First-principles data

* the gas-phase dissociative ionization e⁻ + CF3I → CF3 + I⁺ + 2 e⁻: CCSD(T)//ωB97X-D3(BJ) thermochemical reaction threshold ΔE(0 K) 12.50 eV
* RuCl4(a) + SiH3(a) → RuCl3(a) + SiH3Cl(a) step at the ruthenium/silicon-terminated (110) plane of RuSi with the CsCl crystal structure: harmonic transition-state theory on RPBE//rev-vdW-DF2 (remark: the saddle is only one stage's, and another may be higher; DFT didn't follow the whole path) log10 of the forward rate constant in s⁻¹ at 200 °C, per site at unit coverages 8.8, log10 of the forward rate constant in s⁻¹ at 300 °C, per site at unit coverages 9.5, log10 of the forward rate constant in s⁻¹ at 400 °C, per site at unit coverages 10.0, log10 of the reverse reaction rate per site in s⁻¹ at unit coverages and 300 °C 2.6
* bare RuAl(110), Cl atom (bonded to Al and 2 Ru of the surface) of reacted AlMeCl2 (split into CH3AlCl (on Ru) and Cl (on Al and Ru)), coverage 1.00 per nm²: PBEsol ΔSCF on r²SCAN+rVV10 geometries (remark: not checked against measurements; other products may be lower) core-level Cl 2p3/2 binding-energy shift (relative to Cl bonded to Al in gaseous AlMeCl2, after adding the adsorbate-free surface's work function) -2.13 eV
* Cu self-diffusion along the Σ9 (111)/(-1-15)[1-10] asymmetric tilt grain boundary in fcc Cu: PBEsol (remark: the same calculation in r2SCAN missed its lab check) [1-10] diffusion activation energy, migration plus any defect formation 1.12 eV, [11-2] diffusion activation energy, migration plus any defect formation 1.55 eV
* hydroxylated monoclinic HfO2(-111), with 2.3 terminal OH and 2.3 bridging OH per nm², C atom (in C9H17HfN2O3; bonded to H, 2 C and Hf; C-C 1.42 to 1.52 Å, C-Hf 2.43 Å; one of 2 alike) of the adsorbed product of the step O-Hf(C5H5)(NMe2)2* + O3 → O-Hf(NMe2)2(C5H5O3)* (earlier: HfCp(NMe2)3 binds at O-H and loses NMe2 as HNMe2), coverage 0.76 per nm²: HSE06 ΔSCF on r²SCAN+rVV10 geometries (remark: its lab check passed, but had no case like this; the product may have lower forms) C 1s XPS peak position on a binding-energy scale zeroed at the adsorbate-free surface's vacuum level and calibrated with one measured line 288.85 eV
* gas-phase dissociation HfMeCl2⁺ → HfCl2 + CH3⁺: ωB97M-V//ωB97X-D3(BJ) (remark: not checked against measurements) D(0 K) 5.51 eV
* Co (P63/mmc), cleavage through a sheet of Ge on Co sites in the (0001) plane, 4.78 Ge per nm² or 1 per 4 primitive cells of the plane, neutral cell, cut between atomic planes 1.98 Å apart: PBEsol (remark: this method missed its lab check) change in relaxed work of separation per Ge atom (bulk-to-surface segregation energy, negative if embrittling) -1.08 eV, relative change in relaxed W_sep vs. the pure crystal -16.3 %
* Br–Rb pair (neutral atoms, isolated), Rb → Br (at rest), vs. E_lab, classical scattering on the repulsive part of V(r), lowest state found: scalar-relativistic r²SCAN (remark: not checked against measurements) elastic stopping cross section at 207 eV 510 eV Å², elastic stopping cross section at 621 eV 901 eV Å², elastic stopping cross section at 2070 eV 1550 eV Å², elastic stopping cross section at 6209 eV 2440 eV Å²
* interstitial hydrogen in low-density amorphous InGaZnO4 (5.24 g/cm³): HSE06 (relaxed in HSE06) (remark: a learned potential made the glass; probably too shallow; leaves out levels buried in the valence band) standard deviation across sites of the occupied Kohn–Sham hydrogen level, in the -1 charge state 0.22 eV
* SiCl4 + SiH(CH3)3 → SiHCl3 + SiCl(CH3)3 (gas-phase ligand exchange): transition-state theory with Eckart tunneling on PW6B95-D3(BJ)//ωB97X-D3(BJ) (remark: not checked against measurements) log10 k at 100 °C (high-pressure limit, k in cm³ molecule⁻¹ s⁻¹) -36.4, log10 k at 200 °C (high-pressure limit, k in cm³ molecule⁻¹ s⁻¹) -31.7, log10 k at 300 °C (high-pressure limit, k in cm³ molecule⁻¹ s⁻¹) -28.7, log10 k at 400 °C (high-pressure limit, k in cm³ molecule⁻¹ s⁻¹) -26.5
* non-crystalline Al2O3 with 7.2 surface OH groups per square nanometer, MoCl5 adsorbed on a full inhibitor layer of 1-octanethiol (bound by OctSH + OH* → C8H17S* + H2O; 4.5 per nm²), less one molecule per cell,, in-plane cell area 1.11 nm²: r²SCAN+rVV10 (remark: one patch of a glass that a learned potential made; the slab has a lower form) smallest separation between an Mo atom of the molecule and an S atom of an inhibitor 2.41 Å, vertical distance of the precursor's Mo above the undisturbed layer's highest heavy atom -5.8 Å, net charge of the adsorbed molecule by Bader charge analysis -0.50 e
* low-k OSG Si-O hydrolysis (aqueous, ethylenediamine-assisted, cluster model Si(OSiH3)2(CH3)-OSiH3), 3 extra explicit H2O, [etchant] = 1 M, associative pathway: PBE0-D3(BJ)/SMD//B3LYP-D4 (remark: this method missed its lab check; the change with temperature is unreliable) log₁₀(k_TST/s⁻¹) per bond (80 °C, [etchant] = 1 M) 1.7